ordered CuGa₀.₅Al₀.₅Se₂ (space group Aem2, #39), under biaxial strain of +2.4% in the (001) plane / HSE06 / calculated minimum direct band gap 0.855 eV